Simulation summary

A Cl atom (in Cl5W; bonded to W, and to Hf of the surface) of reacted WCl6 (split into Cl5W (on Hf and O) and Cl (on Hf)) on hydroxylated (1̄11) surface of monoclinic HfO₂ with 2.3 terminal and 2.3 bridging OH groups per nm² (surface coverage 0.76 nm⁻²) was studied in r2SCAN+rVV10 (remark: other products may be lower), where its Cl–W bond length equals 2.50 angstrom, its adsorbate–surface Cl–Hf bond length equals 2.78 angstrom and its height relative to the topmost heavy atom of the surface before adsorption equals 1.0 angstrom.